Computed values

KTbS2 in R-3m, rhombohedral, K vacancy (V_K) | HSE (remark: further charges may be stable; 4f levels left out) | (-/+) CTL above the VBM 0.50 eV | (-/+) CTL below the CBM 2.70 eV
Sr2V2O7 in C2/m, V vacancy | HSE | (5-/3-) CTL above the VBM 4.60 eV | (5-/3-) CTL below the CBM 0.29 eV
Mg2CdZnS4 in I-42m, tetragonal, S vacancy (V_S) | HSE | (0/2+) CTL above the VBM 1.84 eV | (0/2+) CTL below the CBM 1.61 eV
Zn3BeSe4 in I-42m, tetragonal, F on the Se site (F_Se) | HSE | (-/+) CTL above the VBM 2.05 eV | (-/+) CTL below the CBM 0.93 eV
Na4MgTeO6 in C2, monoclinic, O vacancy (V_O), Wyckoff position 4c at (0.23, 0.48, 0.3) | HSE (remark: further charges may be stable) | (+/2+) CTL above the VBM 2.05 eV | (+/2+) CTL below the CBM 2.55 eV | (0/+) CTL above the VBM 2.48 eV | (0/+) CTL below the CBM 2.12 eV
MgSeO4 in Cmcm, orthorhombic, Mg vacancy (V_Mg) | r²SCAN with HSE06 band edges | (2-/-) CTL above the VBM 2.50 eV | (2-/-) CTL below the CBM 2.84 eV
ScInS3 in Cmc21, orthorhombic, Mg on the Sc site (Mg_Sc) | DD-RSH-CAM | (-/+) CTL above the VBM 0.55 eV | (-/+) CTL below the CBM 2.66 eV
ScGa3N4 in Cm, monoclinic, interstitial N (N_i) | r²SCAN with HSE06 band edges | (+/2+) CTL above the VBM 1.30 eV | (+/2+) CTL below the CBM 2.09 eV | (-/0) CTL above the VBM 2.14 eV | (-/0) CTL below the CBM 1.25 eV
BaGe2O5 in Cmce, orthorhombic, interstitial O (O_i) | HSE (remark: further charges may be stable) | (2-/0) CTL above the VBM 2.32 eV | (2-/0) CTL below the CBM 1.59 eV
4H-ZnS, S vacancy (V_S), Wyckoff position 2b at (1/3, 2/3, 0.44) | DD-RSH-CAM | (0/2+) CTL above the VBM 1.94 eV | (0/2+) CTL below the CBM 2.18 eV | (-/0) CTL above the VBM 3.69 eV | (-/0) CTL below the CBM 0.43 eV | (2-/-) CTL above the VBM 3.88 eV | (2-/-) CTL below the CBM 0.25 eV
HfZrO4 in Pc, monoclinic, Si on the Hf site adjacent to W on the Hf site (Si_Hf–W_Hf), compositionally ordered alloy | HSE | (2+/3+) CTL above the VBM 0.63 eV | (2+/3+) CTL below the CBM 4.95 eV | (+/2+) CTL above the VBM 3.26 eV | (+/2+) CTL below the CBM 2.32 eV | (0/+) CTL above the VBM 3.85 eV | (0/+) CTL below the CBM 1.73 eV
Mg2ZnSe2S in Cmc21, S vacancy | r²SCAN with HSE06 band edges | (0/2+) CTL above the VBM 1.73 eV | (0/2+) CTL below the CBM 1.81 eV | (-/0) CTL above the VBM 3.35 eV | (-/0) CTL below the CBM 0.19 eV
WMoSe4 in P-6m2, Se vacancy, site 2g at 0 0 0.37 | HSE | (-/0) CTL above the VBM 0.86 eV | (-/0) CTL below the CBM 0.56 eV
Hf3ZrO8 in P1, triclinic, interstitial Zr (Zr_i) | HSE (remark: further charges may be stable) | (0/+) CTL above the VBM 4.13 eV | (0/+) CTL below the CBM 1.65 eV
Sr2TaN3 in C2/c, interstitial Ta | r²SCAN with HSE06 band edges | (0/+) CTL above the VBM 2.39 eV | (0/+) CTL below the CBM 1.12 eV | (-/0) CTL above the VBM 2.68 eV | (-/0) CTL below the CBM 0.83 eV
BaMg5As4 in P-3m1, trigonal, interstitial Ba (Ba_i) | r²SCAN with HSE06 band edges (remark: further charges may be stable) | (+/2+) CTL above the VBM 1.32 eV | (+/2+) CTL below the CBM 0.06 eV | (0/+) CTL above the VBM 1.37 eV | (0/+) CTL below the CBM 0.02 eV